Within DFT (r2SCAN), B substituting for C (site 2 of 5) in Si8C7Ge [Pmm2] (1 in 14) is found to have a density of states within about 0.4 eV of the Fermi level of 0.022 states/eV per atom.
a KICl2(001) slab [C2/c] (4.3 Å thick film) was studied in hybrid DFT (HSE06), where its ionization energy equals 6.97 eV.
Within DFT (r2SCAN), a Ti2WAl(110) slab [Fm-3m] (6.7 Å thick film) (remark: doubtful: the average over energy may be far from the value at the Fermi level itself, and can even change the other way) is found to have a density of states within about 0.2 eV of the Fermi level of 1.023 states/eV per atom.
Within DFT-PBEsol, Ca2MnRe3O16 [Cm] (remark: doubtful: it includes the strain energy of another functional's geometry) is found to have an energy of mixing from CaMn2O8 and CaRe2O8 in the P-3m1 structure of 0.547 meV/atom.
Neutral V_S (site 1 of 8) in Ti2SnPtS8 [P3m1] (36 atoms per supercell) was studied in PBEsol+DMFT, where its largest lasting moment of a d shell in the paramagnet equals 0.334 μB and its largest instantaneous moment of a d shell equals 1.466 μB.
Al_Si in CaZrSi2O7 [C2] (substitution level 1/6) was studied in DFT (r2SCAN), where its net spin moment of the cell equals 1 μB and its largest spin moment on one atom equals 0.587 μB.
Within PET-OMat-S (machine-learned potential), ScMnRuSi2 [I-4m2] is found to have a shear modulus (Hill average) of 62.45 GPa, a Young's modulus (Hill average) of 164.0 GPa, an elastic constant C11 of 208.4 GPa, an elastic constant C12 of 111.6 GPa, an elastic constant C13 of 111.0 GPa and an elastic constant C33 of 230.9 GPa.
Within DFT (r2SCAN), a NbRhAu(110) slab [I4mm] (4.7 Å thick film) is found to have a mean distance to the nearest neighbour of 2.518 Å, a distance between the film's outermost nuclei of 2.713 Å and a shortest distance between two atoms of 2.401 Å.